DFT results

r2SCAN predicts that an O atom (bonded to 1 In, 2 Ga and 1 Zn at 1.95 to 2.33 Å) in amorphous In-Ga-Zn oxide (In:Ga:Zn = 1:4:1) (defect-free, quenched sample 7) (remark: such values missed their lab check; a learned potential made the glass) has an oxygen-17 quadrupolar coupling C_Q of 1.49 MHz and an electric-field-gradient (EFG) asymmetry η of 0.72.